Calculated properties

| crystal | space group | case | theory | remark | result | experiment |
|---|---|---|---|---|---|---|
| monoclinic MgZnW₂O₈ | P2, No. 3 | +1.2% [001] uniaxial strain | DFT-PBEsol | doubtful | directional harmonic mean hole mass ⟨1/mh*⟩⁻¹ 2.333 m_e | - |
| tetragonal NaOH | P4/nmm, No. 129 | - | DFT-HSE06 | - | calculated band gap 4.55 eV | - |
| rhombohedral InAl₄Sb₅ | R3m, No. 160 | at a pressure of 2 GPa | r2SCAN+rVV10 | doubtful | average electron effective mass 0.31 m_e | - |
| bcc Sr | - | +1.6% (001) biaxial strain, out-of-plane dimension fixed | DFT-PBE | - | calculated band gap 0.00 eV | unstrained Sr (phase not stated): band gap 0 eV (metallic, no gap) |
| CdZn2O3 | Cm | -1% uniaxial strain along [010] | HSE06@PBE | - | calculated band gap 1.73 eV | - |
| cubic WO₃ | Pm3̄m, No. 221 | - | HSE06@PBE | - | calculated minimum direct band gap 3.176 eV | WO3 (P21/c): smallest direct gap 3.5 eV (direct optical gap, photoelectrochemical) |
| tetragonal HfZrSi₂S₈ | I4̄m2, No. 119 | - | MACE-MPA-0 (machine-learned potential) | - | bulk elastic modulus 72 GPa | - |
| monoclinic Mg₂Mn₃O₅ | C2/m, No. 12 | - | PBE+U | - | average volume per atom 10.7 Å³ per atom | - |